Computed values

| crystal | space group | functional | theoretical onset–gap separation (E$_{onset}$ − E$_{gap}$) [eV] | lowest photon energy with direct absorption coefficient α$_{dir}$ ≥ 10 μm⁻¹ [eV] | direct-transition absorption coefficient α(589 nm) [per μm] | ideal solar cell efficiency for a 0.5 μm thick absorber with direct absorption only [%] |
|---|---|---|---|---|---|---|
| Nb$_2$Ir$_2$InBi | I$\bar{4}$2d, No. 122 | r²SCAN shifted to the HSE06 gap | 0.42 | 1.91 | 28 | 22.6 |